First-principles data

compound & space group & method & DOS within ~0.2 eV of EF [states/eV per atom] & mean Fermi velocity ⟨vF⟩ [10⁵ m/s] \\
\hline
Y3C & R-3m & HSE & 0.842 & 2.197 \\